{"formula": "Ga₃B₂P₅", "sg": "Imm2, No. 44", "xc": "r2SCAN+rVV10", "formation energy [eV per atom]": -0.34}
{"formula": "TiWCu2Ge4", "sg": "P4mm", "xc": "PET-OMat-S (machine-learned potential)", "elastic stiffness coefficient c44 [GPa]": 70.36, "Hill-averaged Poisson ratio": 0.318, "polycrystalline longitudinal elastic wave velocity vl [km/s]": 4.695, "polycrystalline shear wave velocity [km/s]": 2.424, "ΘD (elastic) [K]": 327.8}
{"formula": "Ge₃Si₆C", "sg": "Cm, No. 8", "xc": "DFT-r2SCAN", "distance from carbon to the closest atom in its first coordination shell [Å]": 2.014, "distance from C to its farthest first-shell neighbor [Å]": 2.169}
{"formula": "CaRu2GeAs", "sg": "I4mm", "xc": "SCAN+rVV10", "V/N [Å^3/atom]": 17.6}